Compound & Symmetry & System & Functional & Remark & ΔE$_f$ [eV] \\
\hline
Ga$_8$RhSc$_2$ & P4/mmm & Vac$_{\mathrm{Ga}}^{×}$ (site 1 of 3), supercell size: 33 atoms, reference: pure elements & HSE06 & doubtful: it includes the strain energy of another functional's geometry & 0.8 \\
La2GaSb4 & P-4m2 & neutral La vacancy, 28-atom cell, from the pure elements & PET-OMAD-S (machine-learned potential) & doubtful: it relaxed to a cell whose proportions differ from the given one's by over 8% & 3.2 \\
TiFe3Al2 & P4/mmm & neutral Al-on-Ti antisite, 24-atom cell, from the pure elements & HSE06 & doubtful: it includes the strain energy of another functional's geometry & 0.4 \\
IrMg$_2$Nb & F-43m & Mg$_{\mathrm{Nb}}^{×}$, supercell size: 64 atoms, reference: pure elements & r2SCAN & - & 0.8 \\